Calculated properties

Within PET-MAD-S 1.6 (machine-learned potential), PbHgS2 [R-3m] is found to have an elastic modulus C11 of 78.07 GPa, an elastic modulus C12 of 67.33 GPa, an elastic modulus C13 of 49.00 GPa, an elastic modulus C33 of 89.96 GPa and an elastic modulus C44 of -2.93 GPa.